Calculated properties

- tetragonal LiAlS2 (lithium aluminum disulfide) (#122): vdW-DF3-opt1 C33 65.80 GPa, C44 35.37 GPa, polycrystalline Poisson's ratio ν (Hill average) 0.303, longitudinal sound speed in the polycrystalline material 6.154 km s⁻¹, transverse sound velocity vt of the polycrystalline aggregate 3.268 km s⁻¹, elastic Debye temperature θD 403.8 K
- monoclinic HfSi3S8 (#12): PBEsol computed band gap Eg 0.16 eV
- tetragonal platinum nickel palladium silicide Pt3Ni3PdSi2 (#119), at 6 GPa: PBEsol D(E) averaged from about 0.2 eV below to about 0.2 eV above EF 0.799 states/eV per atom
- orthorhombic copper tin telluride Cu2SnTe3 (#44), at 2 GPa: r2SCAN atomic volume 27.7 Å3/atom
- SmScSi (I4/mmm), on the lattice of LuScSi: PBEsol magnetization M 2.02 μB per atom
- tetragonal iridium tungsten oxide IrWO4 (#109): PBEsol D(E) averaged from about 0.4 eV below to about 0.4 eV above EF 0.480 states/eV per atom
- rhombohedral niobium cobalt silicide NbCo3Si4 (#146): BLYP E_form -0.11 eV/atom
- hexagonal intermetallic Al2CoSn (#194), at the lattice parameters of Mg2CoSn: MS-PBEl magnetization M 0.25 μB per atom
- orthorhombic Rb2WClI2Br3 (#42), +0.5% [100] uniaxial strain: HSE06 (remark: doubtful) computed band gap Eg 0.27 eV
- monoclinic magnesium vanadium oxide Mg2VO3 (#12): PET-OMat-S (machine-learned potential) (remark: doubtful) largest normal-mode wavenumber at the simulation cell's Brillouin-zone center 590.4 cm^-1
- orthorhombic monostrontium ruthenate, +2.25% shear deformation between [010] and [100]: r2SCAN D(E) averaged from about 0.4 eV below to about 0.4 eV above EF 0.822 states/eV per atom
- orthorhombic intermetallic Fe4Pt3Ni (#47): SCAN computed band gap Eg 0.00 eV